Computed values

When peracetic acid oxidation of the Ge-H bond of the germanium model cluster Ge(GeH3)F2-H in water (3 extra explicit H2O, [etchant] = 1 M, multistep oxidation pathway) is calculated with PBE0-D3(BJ)/SMD//B3LYP-D4 (remark: this method missed its lab check; the change with temperature is unreliable; ωB97M-V's barriers for Ge and SiGe are far above those from measured etch rates), the lg(k/s⁻¹) per bond from Eyring theory at 80 °C and c(etchant) = 1 mol/L is -4.3.
We ran HSE on a Pt-on-Mg substitution (PtMg) in magnesium monoxide (MgO) (total magnetization (μB): 0 for q = +2, 1 for q = +1) and found that its (2+/1+) double donor level above the valence band is 2.72 eV and its (2+/1+) double donor level below the conduction band is 3.82 eV.
We ran transition-state theory on RPBE//r2SCAN+rVV10 on the reaction GaCl3(g) → GaCl2* + Cl* (dissociative adsorption; GaCl2 goes to the In atom and Cl to the N atom) at two top atoms that face each other across a trough (bare In and bare N) on clean InN(10-10) (1.61 nm² cell) (remark: r2SCAN+rVV10 missed its lab check on barriers; a carrier lies partly on the slab's underside) and found that its log10[k(400 °C)/s⁻¹], starting from the adsorbed state is -1.5, its log10[k(550 °C)/s⁻¹], starting from the adsorbed state is 1.3 and its log10[k(700 °C)/s⁻¹], starting from the adsorbed state is 3.1.
We ran HSE06-D3(BJ) on r2SCAN+rVV10 geometries on a bilayer of BiTeI (Te-Bi-I from the bottom) midway between AbC AcB and AbC BaC stacking (sites labeled bottom to top, uppercase for anions and lowercase for cations) (remark: not checked against measurements; sensitive to the layer spacing, which this method didn't relax) and found that its E − E(AbC AcB) is 28.90 meV per unit cell.
We ran B3LYP-D4/C-PCM on the second transition state in the aqueous cleavage of the Ge-O bond of Ge(GeH3)(OH)2-OGeH3 (a cluster model of germanium's native oxide) by acid hydrolysis with H3O⁺ (3 further explicit waters, etchant at 1 mol/L, associative path; at this point: Ge-O breaks and H transfer) and found that its interatomic distance r(Ge-O) for the bond to the departing group is 2.320 Å and its magnitude of the imaginary frequency ν‡ is 507 cm-1.
When a Pt-on-Al substitution (PtAl) in ordered AlSb0.75As0.25 (P-43m) (chemically ordered alloy) is calculated with r2SCAN+rVV10, the distance between Pt and its nearest neighbor As in the 0 charge state is 2.44 Å and the platinum displacement from the lattice site in the 0 charge state is 0.23 Å.
When a Zn atom (bonded to 5 O; to 4 O without the defect; 2.61 Å from the defect) at interstitial H (charge +1; as a hydroxyl; nearest metals Ga at 2.5 Å, Zn at 2.6 Å, Zn at 2.8 Å, In at 2.9 Å and In at 2.9 Å) in non-crystalline In–Ga–Zn oxide with [In]:[Ga]:[Zn] = 2:3:1 is calculated with r²SCAN (remark: such values missed their lab check; a learned potential made the glass), the ⁶⁷Zn C_Q is 21.3 MHz and the EFG asymmetry parameter η is 0.36.
We ran HSE06-D3(BJ)//r2SCAN+rVV10 with a ωB97M-V cluster correction on the etch step (*Ge)SiHF2 + HF(g) + H2O(g) → *GeH + H2O(g) + SiHF3(g) (HF breaking the last Si-Ge back bond, with H2O as the proton's relay) on H-covered Ge(111) with one adatom bound to each topmost Ge (computational cell spanning 1.25 nm² in the surface plane) (remark: not checked against measurements) and found that its combined adsorption energy E_ads of both molecules in the pre-reaction complex (negative if favourable) is -0.73 eV.
We ran PBEsol on r2SCAN geometries on Re on W's site in amorphous W4N (mean over sites) (remark: not checked against measurements; a learned potential made the glass; sites were chosen for an easy hop of the host's atom) and found that its migration barrier into a neighboring W vacancy is 0.84 eV.
When Mg at the (11-24)[1-100] symmetric tilt grain boundary in hcp Ru (1.55 solute atoms per nm²) is calculated with RPBE (remark: the same calculation in r2SCAN missed its lab check), the E_seg at the most stable site (reference: most stable site in bulk Ru, negative = bound) is -1.01 eV.
When an Au-on-Ti substitution (AuTi) in tetragonal strontium titanium trioxide (I4/mcm) (total magnetization (μB): 1 for q = 0, 0 for q = -1) is calculated with HISS + one-dimensional multiphonon theory with HSE06 coupling (remark: one charge is never the lowest (negative U); depends on the cell's size; may include a distortion of the host itself; such values missed their lab check badly, and real capture can be far faster), the electron capture cross-section σn at 300 K via direct multiphonon emission, defect charge q = 0 before capture is 8e-16 cm².
When an unsupported (010) nanosheet comprising 6 cationic layers of orthorhombic Pca21-ZrO2 (polar axis ∥ c, adsorbate-free) is calculated with HSE06 on r2SCAN+rVV10 geometries (remark: not checked against measurements; it may have no barrier to the lower form; only metastable), the γ_surf (mean of both faces) is 1.75 J/m^2, the energy with respect to the bulk monoclinic (P21/c) phase is 549.5 meV per cation and the absolute difference in E_vac between the top and bottom surfaces is 0.00 eV.